Calculations on Zn$_2$OS (I$\bar{4}$2d) ((100) in-plane biaxial strain of -1.2%) with DFT-LDA yield a computed E$_g$ (direct) of 1.094 eV.
With PBE0, we obtain for HgPbF$_6$ (R$\bar{3}$) (remark: doubtful: it relaxed to a cell whose proportions differ from the given one's by over 8%) a computed E$_g$ (direct) of 3.732 eV.
Calculations on Sr2BN2H (R-3m) with DFT-LDA yield a computed E$_g$ (direct) of 2.875 eV.
Calculations on Zn$_2$SnO$_4$ (I$\bar{4}$2m) with HSE06 hybrid DFT yield a computed E$_g$ (direct) of 2.728 eV.
With DD-r2SCANH, we obtain for ZnAlBO$_4$ (I$\bar{4}$) (at 12 GPa) a computed E$_g$ (direct) of 8.773 eV.
Calculations on AgHg$_2$GaTe$_4$ (I$\bar{4}$2m) (+2.4% equibiaxial strain in (001), other strain components zero) with HSEsol yield a computed E$_g$ (direct) of 0.415 eV, a total energy per atom referenced to zero strain of 11.02 meV per atom and an average in-plane normal stress (+ tensile, − compressive) of 2.201 GPa.
Calculations on Zn3TeS2 (I212121) with HSE06 hybrid DFT yield a computed E$_g$ (direct) of 1.951 eV.
With M05, we obtain for SiGe (P-3m1) (+0.75% biaxial strain in the (0001) plane) a computed E$_g$ (direct) of 1.580 eV.
Calculations on MgCdO$_2$ (R3m) with B3LYP yield a computed E$_g$ (direct) of 2.563 eV.
Calculations on Na$_4$Cu$_2$PSb (Amm2) with DFT (PBEsol) yield a computed E$_g$ (direct) of 0.637 eV.
With HSE06 hybrid DFT, we obtain for Ga$_2$AlP$_3$ (I$\bar{4}$m2) (at 6 GPa) a computed E$_g$ (direct) of 2.470 eV.
As measured, unstrained Y2O3 (Ia-3) has a band gap of 5.6 eV (approximate). With HSE06 hybrid DFT, we obtain for A-type Y$_2$O$_3$ (P$\bar{3}$m1) (+5.4% shear, axes [0001] and [11$\bar{2}$0]) a computed E$_g$ (direct) of 5.932 eV.
Calculations on Cs$_2$Ga$_2$BrCl$_5$ (P1) (+2% equibiaxial strain in (001), other strain components zero) with HSE06 hybrid DFT yield a computed E$_g$ (direct) of 4.769 eV.
With HISS, we obtain for delafossite CuInO2 (R-3m) (+2.4% shear strain between [11-20] and [1-100]) a computed E$_g$ (direct) of 3.677 eV, a total energy per atom referenced to zero strain of 1.524 meV per atom and a shear stress σ$_s$ of 1.508 GPa.
Calculations on NaLaS$_2$ (R$\bar{3}$m) with HSE06 hybrid DFT yield a computed E$_g$ (direct) of 3.883 eV.
Calculations on Hg4SSe3 (Cm) with revM11 yield a computed E$_g$ (direct) of 3.857 eV.